First-principles data

Q: What does r²SCAN+rVV10 give for Bi$_{3}$SbTe$_{6}$ in Pm (remark: without spin-orbit coupling)?
A: The theoretical band gap is 0.58 eV.

Q: What does DFT-r2SCAN give for Gd$_{3}$YHf$_{3}$O$_{11}$ in P1?
A: The theoretical band gap is 0.87 eV.